cuprite Cu$_{2}$O, interstitial H paired with an O vacancy, charge +1, D2d but nearly Td symmetry, local vibrational mode: the 2nd highest of 2 / r2SCAN (remark: the H fills the vacancy) / harmonic frequency shift on replacing the defect's hydrogen with deuterium: -355.9 cm^-1 / harmonic H/D frequency ratio with the defect's H replaced by D: 1.403
monoclinic ZrO$_{2}$, interstitial H, charge -1, C1 symmetry, local vibrational mode: the highest of 3 / r2SCAN / harmonic frequency shift on replacing the defect's hydrogen with deuterium: -408.2 cm^-1 / harmonic H/D frequency ratio with the defect's H replaced by D: 1.393
β-Si$_{3}$N$_{4}$, substitutional C on the Si site paired with substitutional Al on the Si site, charge -1, Cs symmetry, local vibrational mode: the 2nd highest of 2, in a phonon gap / r2SCAN (remark: its lab check passed, but had no case like this) / harmonic isotopic shift Δν relative to ¹²C on ¹³C labeling of the defect's C atom: -6.7 cm^-1
HfZrO4 (Pc), Ti on Hf's site next to interstitial H, polar orthorhombic phase, Hf and Zr in alternate (001) planes, charge +1, C1 symmetry, local vibrational mode: the highest of 2, mainly a stretch of O-H / r2SCAN / harmonic frequency shift on replacing the defect's hydrogen with deuterium: -989.1 cm^-1 / harmonic H/D frequency ratio with the defect's H replaced by D: 1.375 / change in harmonic vibrational frequency on ¹⁸O labelling of one ¹⁶O lying 0.97 Å from the H of the defect: -11.3 cm^-1
4H-SiC (P6$_{3}$mc), interstitial H paired with interstitial H, 4H polytype, charge 0, C3v symmetry, local vibrational mode: the highest of 3, mainly a stretch of H-H / r2SCAN / harmonic isotopic wavenumber shift for H → D substitution at both H sites of the defect: -1193.4 cm^-1 / harmonic H/D frequency ratio with both H atoms of the defect replaced by D: 1.414
ZnGaInO$_{4}$ (P2/m), substitutional N on the O site paired with substitutional Al on the Ga site, Ga and Zn ordered in rows, charge +2, C1 but nearly Cs symmetry, local vibrational mode: the 3rd highest of 4 found about its light atoms, shared by the defect's Al and N / r2SCAN (remark: its lab check passed, but had no case like this; the defect has a further local mode, which wasn't calculated) / harmonic ¹⁴N → ¹⁵N isotope shift for the defect N atom: -9.9 cm^-1
Si, interstitial O paired with N at a substitutional site, charge -1, C1 symmetry, local vibrational mode: the highest of 4, an asymmetric Si-O-Si stretch / r2SCAN / change in harmonic vibrational frequency upon ¹⁸O labeling of the ¹⁶O atom of the defect: -48.9 cm^-1
α-Al$_{2}$O$_{3}$, interstitial H paired with substitutional Mg on the Al site, charge 0, C1 symmetry, local vibrational mode: the 2nd highest of 3, a bend or wag of H across its bond to O / r2SCAN / harmonic frequency shift on replacing the defect's hydrogen with deuterium: -373.8 cm^-1 / harmonic H/D frequency ratio with the defect's H replaced by D: 1.378
GaN, interstitial Li paired with substitutional Li on the Ga site, charge -1, Cs symmetry, local vibrational mode: the 8th highest of 9 found about its light atoms, in a phonon gap / r2SCAN (remark: its lab check passed, but had no case like this; further local modes may be missing) / isotope shift of the harmonic wavenumber (⁶Li in place of ⁷Li at both of the defect's Li): 20.6 cm-1
zinc blende SiGe (F-43m), interstitial C, an ordered alloy, charge -1, Cs symmetry, local vibrational mode: the highest of 3 / r2SCAN / harmonic isotopic shift Δν relative to ¹²C on ¹³C labeling of the defect's C atom: -33.4 cm^-1
Ge, interstitial H paired with N at a substitutional site, at the measured lattice, charge 0, C3v symmetry, local vibrational mode: the highest of 4, mainly a stretch of N-H / r2SCAN (remark: rough, as the stretch pulls hard on its neighbours) / harmonic frequency shift on replacing the defect's hydrogen with deuterium: -714.6 cm^-1 / harmonic H/D frequency ratio with the defect's H replaced by D: 1.366 / harmonic ¹⁴N → ¹⁵N isotope shift for the defect N atom: -6.1 cm^-1
InP, interstitial H paired with substitutional Be on the In site, charge 0, C3v symmetry, local vibrational mode: the 7th highest of 7 found about its light atoms, mostly of atoms other than the defect's H and Be, in a phonon gap / r2SCAN (remark: its lab check passed, but had no case like this; further local modes may be missing) / harmonic frequency shift on replacing the defect's hydrogen with deuterium: -2.3 cm^-1 / harmonic H/D frequency ratio with the defect's H replaced by D: 1.011